Calculated properties

SevenNet-l3i5 (machine-learned potential) predicts that K₂HfH₄F₂ [Amm2] (remark: doubtful: the cell and its end members may not have kept one structure) has an alloy formation enthalpy from the P6̄2m parent compounds K₂HfH₆ and K₂HfF₆ of 30.85 meV atom⁻¹.